Calculated properties

Within r2SCAN, harmonic, tetragonal Li₇Na₂As₃ (space group P4/mmm, No. 123) is found to have a lowest optical phonon at Γ (negative if imaginary) by r2SCAN of -18 cm⁻¹, a highest phonon at Γ without the LO shift by r2SCAN of 433 cm⁻¹, a lowest phonon among the waves that double the cell (negative if imaginary) by r2SCAN of 7 cm⁻¹ and a top of the phonon spectrum by r2SCAN of 445 cm⁻¹.
cubic In₃AuCa₄ (space group Im-3m, No. 229) was studied in r2SCAN, harmonic, where its lowest optical phonon at Γ (negative if imaginary) by r2SCAN equals -33 cm⁻¹, its highest phonon at Γ without the LO shift by r2SCAN equals 209 cm⁻¹, its lowest phonon among the waves that double the cell (negative if imaginary) by r2SCAN equals 22 cm⁻¹, its most imaginary phonon (negative, or 0 if there is none) by r2SCAN equals -33 cm⁻¹ and its top of the phonon spectrum by r2SCAN equals 209 cm⁻¹.
hexagonal CuKTe (space group P6₃/mmc, No. 194) (element: Cu) was studied in r2SCAN+rVV10, harmonic, where its lowest optical phonon at Γ (negative if imaginary) by r2SCAN equals 45 cm⁻¹, its highest phonon at Γ without the LO shift by r2SCAN equals 183 cm⁻¹, its lowest phonon among the waves that double the cell (negative if imaginary) by r2SCAN equals 30 cm⁻¹, its most imaginary phonon (negative, or 0 if there is none) by r2SCAN equals 0 cm⁻¹, its top of the phonon spectrum by r2SCAN equals 194 cm⁻¹ and its mean phonon frequency by r2SCAN equals 115 cm⁻¹.
Within r2SCAN+rVV10, harmonic, tetragonal Co₂YSi₂ (space group I4/mmm, No. 139) (element: Y) is found to have a lowest optical phonon at Γ (negative if imaginary) by r2SCAN of 180 cm⁻¹, a highest phonon at Γ without the LO shift by r2SCAN of 417 cm⁻¹, a lowest phonon among the waves that double the cell (negative if imaginary) by r2SCAN of 134 cm⁻¹, a most imaginary phonon (negative, or 0 if there is none) by r2SCAN of 0 cm⁻¹, a top of the phonon spectrum by r2SCAN of 417 cm⁻¹ and a mean phonon frequency by r2SCAN of 269 cm⁻¹.
tetragonal RhMgH (space group P4/mmm, No. 123) was studied in r2SCAN, harmonic, where its lowest optical phonon at Γ (negative if imaginary) by r2SCAN equals 213 cm⁻¹, its highest phonon at Γ without the LO shift by r2SCAN equals 1796 cm⁻¹, its lowest phonon among the waves that double the cell (negative if imaginary) by r2SCAN equals 91 cm⁻¹, its most imaginary phonon (negative, or 0 if there is none) by r2SCAN equals 0 cm⁻¹, its top of the phonon spectrum by r2SCAN equals 2119 cm⁻¹ and its mean phonon frequency by r2SCAN equals 452 cm⁻¹.
Within r2SCAN, harmonic, hexagonal CuLuSi (space group P-6m2, No. 187) is found to have a lowest optical phonon at Γ (negative if imaginary) by r2SCAN of 130 cm⁻¹, a highest phonon at Γ without the LO shift by r2SCAN of 352 cm⁻¹, a lowest phonon among the waves that double the cell (negative if imaginary) by r2SCAN of 37 cm⁻¹, a most imaginary phonon (negative, or 0 if there is none) by r2SCAN of 0 cm⁻¹, a top of the phonon spectrum by r2SCAN of 369 cm⁻¹ and a mean phonon frequency by r2SCAN of 178 cm⁻¹.
Within r2SCAN, harmonic, LiNbO3-type TaLiO₃ is found to have a lowest optical phonon at Γ (negative if imaginary) by r2SCAN of 145 cm⁻¹, a highest phonon at Γ without the LO shift by r2SCAN of 917 cm⁻¹, a lowest phonon among the waves that double the cell (negative if imaginary) by r2SCAN of 76 cm⁻¹, a most imaginary phonon (negative, or 0 if there is none) by r2SCAN of 0 cm⁻¹, a top of the phonon spectrum by r2SCAN of 917 cm⁻¹ and a mean phonon frequency by r2SCAN of 374 cm⁻¹.
tetragonal InSc₂H₂ (space group I4/mmm, No. 139) (element: In) was studied in r2SCAN, harmonic, where its lowest optical phonon at Γ (negative if imaginary) by r2SCAN equals 156 cm⁻¹, its highest phonon at Γ without the LO shift by r2SCAN equals 1187 cm⁻¹, its lowest phonon among the waves that double the cell (negative if imaginary) by r2SCAN equals 68 cm⁻¹, its most imaginary phonon (negative, or 0 if there is none) by r2SCAN equals 0 cm⁻¹, its top of the phonon spectrum by r2SCAN equals 1199 cm⁻¹ and its mean phonon frequency by r2SCAN equals 541 cm⁻¹.
Within r2SCAN, harmonic, tetragonal Pb₂Hg₂Ba (space group I4/mmm, No. 139) (element: Ba) is found to have a lowest optical phonon at Γ (negative if imaginary) by r2SCAN of 16 cm⁻¹, a highest phonon at Γ without the LO shift by r2SCAN of 123 cm⁻¹, a lowest phonon among the waves that double the cell (negative if imaginary) by r2SCAN of 18 cm⁻¹, a most imaginary phonon (negative, or 0 if there is none) by r2SCAN of 0 cm⁻¹, a top of the phonon spectrum by r2SCAN of 127 cm⁻¹ and a mean phonon frequency by r2SCAN of 60 cm⁻¹.
rhombohedral BiTlTe₂ (space group R-3m, No. 166) (element: Tl) was studied in r2SCAN+rVV10, harmonic, where its lowest optical phonon at Γ (negative if imaginary) by r2SCAN equals 46 cm⁻¹, its highest phonon at Γ without the LO shift by r2SCAN equals 111 cm⁻¹, its lowest phonon among the waves that double the cell (negative if imaginary) by r2SCAN equals 26 cm⁻¹, its most imaginary phonon (negative, or 0 if there is none) by r2SCAN equals 0 cm⁻¹, its top of the phonon spectrum by r2SCAN equals 135 cm⁻¹ and its mean phonon frequency by r2SCAN equals 70 cm⁻¹.
Sr3WO4F4 (space group P-43m) was studied in r2SCAN, harmonic, where its lowest optical phonon at Γ (negative if imaginary) by r2SCAN equals 74 cm⁻¹, its highest phonon at Γ without the LO shift by r2SCAN equals 903 cm⁻¹, its lowest phonon among the waves that double the cell (negative if imaginary) by r2SCAN equals 49 cm⁻¹, its most imaginary phonon (negative, or 0 if there is none) by r2SCAN equals 0 cm⁻¹, its top of the phonon spectrum by r2SCAN equals 905 cm⁻¹ and its mean phonon frequency by r2SCAN equals 285 cm⁻¹.
cubic CaN₈ (space group Im-3m, No. 229) was studied in r2SCAN, harmonic, where its lowest optical phonon at Γ (negative if imaginary) by r2SCAN equals 83 cm⁻¹, its highest phonon at Γ without the LO shift by r2SCAN equals 2230 cm⁻¹, its lowest phonon among the waves that double the cell (negative if imaginary) by r2SCAN equals 37 cm⁻¹, its most imaginary phonon (negative, or 0 if there is none) by r2SCAN equals 0 cm⁻¹, its top of the phonon spectrum by r2SCAN equals 2230 cm⁻¹ and its mean phonon frequency by r2SCAN equals 491 cm⁻¹.
HoFeO3 (space group Pnma) (element: O) was studied in harmonic phonons (r2SCAN, with PBEsol+U's Born charges), where its lowest optical phonon at Γ (negative if imaginary) by r2SCAN equals 75 cm⁻¹, its highest phonon at Γ without the LO shift by r2SCAN equals 630 cm⁻¹, its lowest phonon among the waves that double the cell (negative if imaginary) by r2SCAN equals 65 cm⁻¹, its most imaginary phonon (negative, or 0 if there is none) by r2SCAN equals 0 cm⁻¹, its top of the phonon spectrum by r2SCAN equals 633 cm⁻¹ and its mean phonon frequency by r2SCAN equals 325 cm⁻¹.
perovskite NiLaO₃ (space group R-3c, No. 167) was studied in r2SCAN, harmonic, where its lowest optical phonon at Γ (negative if imaginary) by r2SCAN equals 71 cm⁻¹, its highest phonon at Γ without the LO shift by r2SCAN equals 564 cm⁻¹, its lowest phonon among the waves that double the cell (negative if imaginary) by r2SCAN equals 74 cm⁻¹, its most imaginary phonon (negative, or 0 if there is none) by r2SCAN equals 0 cm⁻¹, its top of the phonon spectrum by r2SCAN equals 577 cm⁻¹ and its mean phonon frequency by r2SCAN equals 299 cm⁻¹.
Within r2SCAN, harmonic, cubic OsTcWSc (space group F-43m, No. 216) is found to have a lowest optical phonon at Γ (negative if imaginary) by r2SCAN of 149 cm⁻¹, a highest phonon at Γ without the LO shift by r2SCAN of 297 cm⁻¹, a lowest phonon among the waves that double the cell (negative if imaginary) by r2SCAN of 115 cm⁻¹, a most imaginary phonon (negative, or 0 if there is none) by r2SCAN of 0 cm⁻¹, a top of the phonon spectrum by r2SCAN of 329 cm⁻¹ and a mean phonon frequency by r2SCAN of 195 cm⁻¹.
cubic RbCsF₂ (space group Fm-3m, No. 225) was studied in r2SCAN+rVV10, harmonic, where its lowest optical phonon at Γ (negative if imaginary) by r2SCAN equals 103 cm⁻¹, its highest phonon at Γ without the LO shift by r2SCAN equals 177 cm⁻¹, its lowest phonon among the waves that double the cell (negative if imaginary) by r2SCAN equals -7 cm⁻¹ and its top of the phonon spectrum by r2SCAN equals 257 cm⁻¹.
TiSCl (space group Pmmn) was studied in r2SCAN+rVV10, harmonic, where its lowest optical phonon at Γ (negative if imaginary) by r2SCAN equals 116 cm⁻¹, its highest phonon at Γ without the LO shift by r2SCAN equals 377 cm⁻¹, its lowest phonon among the waves that double the cell (negative if imaginary) by r2SCAN equals -47 cm⁻¹, its frequency of the most imaginary phonon by r2SCAN with dispersion forces (negative, or 0 if there is none) equals -47 cm⁻¹ and its top of the phonon spectrum by r2SCAN equals 389 cm⁻¹.
orthorhombic BiAgRb₂ (space group Cmcm, No. 63) (element: Rb) was studied in r2SCAN, harmonic, where its lowest optical phonon at Γ (negative if imaginary) by r2SCAN equals 27 cm⁻¹, its highest phonon at Γ without the LO shift by r2SCAN equals 163 cm⁻¹, its lowest phonon among the waves that double the cell (negative if imaginary) by r2SCAN equals 15 cm⁻¹, its most imaginary phonon (negative, or 0 if there is none) by r2SCAN equals 0 cm⁻¹, its top of the phonon spectrum by r2SCAN equals 167 cm⁻¹ and its mean phonon frequency by r2SCAN equals 65 cm⁻¹.
cubic Hg₂CaLi (space group Fm-3m, No. 225) was studied in r2SCAN, harmonic, where its lowest optical phonon at Γ (negative if imaginary) by r2SCAN equals 53 cm⁻¹, its highest phonon at Γ without the LO shift by r2SCAN equals 233 cm⁻¹, its lowest phonon among the waves that double the cell (negative if imaginary) by r2SCAN equals -16 cm⁻¹, its most imaginary phonon (negative, or 0 if there is none) by r2SCAN equals -16 cm⁻¹ and its top of the phonon spectrum by r2SCAN equals 235 cm⁻¹.
Within r2SCAN+rVV10, harmonic, TiS2 (space group R-3m) is found to have a lowest optical phonon at Γ (negative if imaginary) by r2SCAN of 131 cm⁻¹, a highest phonon at Γ without the LO shift by r2SCAN of 378 cm⁻¹, a lowest phonon among the waves that double the cell (negative if imaginary) by r2SCAN of -53 cm⁻¹, a most imaginary phonon (negative, or 0 if there is none) by r2SCAN of -53 cm⁻¹ and a top of the phonon spectrum by r2SCAN of 399 cm⁻¹.
NaAuSe (space group Pnma) (element: Na) was studied in r2SCAN+rVV10, harmonic, where its lowest optical phonon at Γ (negative if imaginary) by r2SCAN equals 26 cm⁻¹, its highest phonon at Γ without the LO shift by r2SCAN equals 235 cm⁻¹, its lowest phonon among the waves that double the cell (negative if imaginary) by r2SCAN equals 20 cm⁻¹, its most imaginary phonon (negative, or 0 if there is none) by r2SCAN equals 0 cm⁻¹, its top of the phonon spectrum by r2SCAN equals 245 cm⁻¹ and its mean phonon frequency by r2SCAN equals 114 cm⁻¹.
hexagonal SnCuTi (space group P6₃mc, No. 186) (element: Sn) was studied in r2SCAN, harmonic, where its lowest optical phonon at Γ (negative if imaginary) by r2SCAN equals 84 cm⁻¹, its highest phonon at Γ without the LO shift by r2SCAN equals 236 cm⁻¹, its lowest phonon among the waves that double the cell (negative if imaginary) by r2SCAN equals 67 cm⁻¹, its most imaginary phonon (negative, or 0 if there is none) by r2SCAN equals 0 cm⁻¹, its top of the phonon spectrum by r2SCAN equals 255 cm⁻¹ and its mean phonon frequency by r2SCAN equals 160 cm⁻¹.
Within r2SCAN, harmonic, tetragonal Li₅NaAs₂ (space group P4/mmm, No. 123) (at: M) is found to have a lowest optical phonon at Γ (negative if imaginary) by r2SCAN of 69 cm⁻¹, a highest phonon at Γ without the LO shift by r2SCAN of 430 cm⁻¹, a lowest phonon among the waves that double the cell (negative if imaginary) by r2SCAN of -55 cm⁻¹, a most imaginary phonon (negative, or 0 if there is none) by r2SCAN of -55 cm⁻¹, a top of the phonon spectrum by r2SCAN of 453 cm⁻¹ and a lowest phonon at M (negative if imaginary) by r2SCAN of -55 cm⁻¹.
half-Heusler CoHfSb (space group F-43m, No. 216) (element: Sb) was studied in r2SCAN, harmonic, where its lowest optical phonon at Γ (negative if imaginary) by r2SCAN equals 180 cm⁻¹, its highest phonon at Γ without the LO shift by r2SCAN equals 236 cm⁻¹, its lowest phonon among the waves that double the cell (negative if imaginary) by r2SCAN equals 89 cm⁻¹, its most imaginary phonon (negative, or 0 if there is none) by r2SCAN equals 0 cm⁻¹, its top of the phonon spectrum by r2SCAN equals 287 cm⁻¹ and its mean phonon frequency by r2SCAN equals 174 cm⁻¹.